{"formula": "BeCa₂N₂", "sg": "I4/mmm", "xc": "PBEsol+D3(BJ)", "calculated energy band gap [eV]": 1.01}
{"formula": "SnPt2S2Se4", "sg": "C2/m", "case": "sheet, 1 layer", "xc": "optB86b-vdW", "EA [eV]": 4.59}